Simulation summary

| Compound | Symmetry | Method | G-modulus [GPa] | Tensile modulus [GPa] |
|---|---|---|---|---|
| Mn2W3O8 | P6_3mc | r²SCAN+U | 65 | 173 |
| Rb2KCd7TlIn3Sb13 | Cm | r²SCAN+rVV10 | 19 | 49 |